DFT results

At the r2SCAN level, interstitial O2 in a-InGaZnO4 (cooling rate 270 K/ps) (at the edge of a void, where it stays an S = 1 O2 molecule at net charge 0, one O with no metal neighbor and the other attached to In at 2.52 Å) (remark: a learned potential made the glass; not checked against measurements, and a related check on crystals missed; one site in one model) shows an acceptor level (0/−) below E_c of 0.44 eV.